Simulation summary

* MgCaCl4 (space group C2/m, #12), C2/m ordering, 50% unlike pairs: r2SCAN+rVV10 m_e* 0.76 m0
* SnSi2 (space group Imm2, #44), shear strain of +2.25% between the [010] and [001] directions: r2SCAN (remark: doubtful: the k-points may have missed a band edge, or a crossing of bands) m_e* 0.23 m0
* BaSrHfTiO6 (space group Pmmm): r2SCAN m_e* 0.71 m0
* YGaN2 (space group R3m, #160): PBE m_e* 0.14 m0
* ordered Cd0.75Hg0.25S (space group P3m1, #156): PBEsol m_e* 0.07 m0
* MoSeTe (space group P-6m2): PBE m_e* 0.70 m0
* wurtzite MgTe, under biaxial strain of +1.5% in the (0001) plane: PBE+D3(BJ) m_e* 0.18 m0
* CdZn2Al2O6 (space group R3m): r2SCAN m_e* 0.34 m0
* SnZrPb2O6 (space group Pmm2, #25), under biaxial strain of +1% in the (001) plane: PBE m_e* 0.45 m0
* MoNiSr2O6 (space group I4/m, #87), +2% uniaxial deformation along [100]: PBEsol (remark: doubtful) m_e* 0.65 m0
* Y2ScAlO6 (space group P-6m2): AM05 m_e* 0.88 m0
* SnHfO4 (space group Pnc2, #30): mBJ m_e* 0.54 m0
* Mg2GeZn2O5 (space group R3m, #160), fixed Mg2CdZn2O5 cell: PW91 m_e* 0.28 m0
* ordered Ga0.5Al0.5As (space group Cm, #8), under biaxial strain of -0.8% in the (100) plane: PBEsol (remark: doubtful) m_e* 0.10 m0
* Al2ZnSe4 (space group I-42m, #121): LDA m_e* 0.16 m0
* ordered Ga0.5Al0.5P (space group P3m1, #156), under biaxial strain of +2.4% in the (11-20) plane: LDA (remark: doubtful) m_e* 0.28 m0
* ordered Hf0.5Ti0.5O2 (space group Pmn2_1, #31), shear strain of +2.25% between the [001] and [010] directions: PBE m_e* 1.10 m0
* PbSiC2 (space group P3m1, #156): GLLB-SC m_e* 0.10 m0
* CsLiPb2Br6 (space group P4/mmm): PBEsol m_e* 0.20 m0
* TiCdCu2Te4 (space group I-42m, #121): PBE (remark: doubtful) m_e* 0.76 m0
* SnSeO4 (space group Pnma, #62): PBE m_e* 0.89 m0
* Ge2N2O (space group Imm2): GLLB-SC m_e* 0.34 m0
* Pb3MgO4 (space group I4mm, #107), under biaxial strain of +1.5% in the (001) plane: rev-vdW-DF2 m_e* 0.47 m0
* Ge2PBr, free-standing 2D crystal, biaxially strained in plane by +2%: LDA m_e* 0.18 m0
* InF3 (space group R-3c, #167): revTPSS m_e* 0.49 m0
* YScGa2N4 (space group Cm), at 6 GPa: PBE (remark: doubtful) m_e* 0.19 m0
* ordered CdS0.2Se0.8 (space group R3m, #160): rSCAN m_e* 0.10 m0
* Sc4GeO8 (space group C2/m), on the lattice of Ga4GeO8: LDA m_e* 1.99 m0
* Al2Ga4P3As3 (space group P3m1, #156), +0.5% uniaxial deformation along [11-20]: r2SCAN m_e* 0.15 m0
* ordered SnSe1.25S0.75 (space group Cm, #8), +4.5% uniaxial deformation along [001]: r2SCAN+D3(BJ) (remark: doubtful) m_e* 0.46 m0
* CaH2O2, free-standing 2D crystal, fixed CdH2O2 cell: LDA+U m_e* 0.72 m0
* CrO3 (space group Ama2, #40), under biaxial strain of -3.6% in the (001) plane: PBE (remark: doubtful: the k-points may have missed a band edge, or a crossing of bands) m_e* 5.31 m0